First-principles data

Task: estimate the RPBE//rev-vdW-DF2 result for SiBr<sub>2</sub>CH<sub>3</sub>* on Si-terminated Mo<sub>5</sub>Si<sub>3</sub>(110) (remark: the same calculation in rev-vdW-DF2 missed its lab check).
Answer: ΔE<sub>f</sub> [CH<sub>4</sub>(g)/SiH<sub>4</sub>(g)/HBr(g)/H<sub>2</sub>(g) reference] -1.21 eV

Q: What does r2SCAN meta-GGA give for an O atom (bonded to 1 Ga and 2 Zn; 2.89 Å from the defect) at an O vacancy (charge +2; the missing O was bonded to 3 Ga; nearest metals Ga at 2.7 Å, Ga at 2.7 Å, Ga at 3.3 Å, Zn at 3.3 Å and Ga at 3.3 Å) in amorphous gallium zinc oxide with an atomic Ga:Zn ratio of 2:1 (remark: such values missed their lab check; a learned potential made the glass)?
A: The ¹⁷O quadrupole coupling C_Q (eQV_zz/h) is 4.74 MHz and the asymmetry parameter of the nuclear quadrupole interaction is 0.89.